Simulation summary

crystal  system  theory  remark  result
a-SiO2 with 4.1 OH/nm²  etch step (*O)3Si(OH) + HF(g) + HF(g) → (*O)2SiF(OH) + *OH + HF(g) (HF breaking the Si-O back bond, with a second HF as the proton's relay), at a site where one Si atom starts bonded to O at 1.60, O at 1.63, O at 1.64, O at 1.64 Å, 1.45 nm² cell  r2SCAN+rVV10  this method missed its lab check on barriers; one patch of a glass that a learned potential made; one site of one small amorphous model; the surface is metastable, as it has a lower form  ΔE‡ relative to the adsorbed state 1.24 eV
β-Si3N4(0001) with a mixed termination of 6.0 NH2 nm⁻² and 6.0 NH nm⁻²  etch step (*N)SiF3 + Cl2(g) → *NCl + SiClF3(g) (Cl2 breaking the last Si-N back bond; once the site has reacted with 2 HF; the site also has a dative bond), 1.50 nm² cell  HSE06-D3(BJ)//r2SCAN+rVV10 with a ωB97M-V cluster correction  r2SCAN+rVV10 missed its lab check on barriers; a higher saddle may lie on the way; a lower path may exist; other bonds change too; the reference surface relaxed to a lower form  intrinsic activation barrier (referenced to the adsorbed reactants) 1.75 eV; barrier height relative to the separated reactants 1.38 eV; overall activation energy (maximum energy rise from any state to any later state, desorption included) 1.75 eV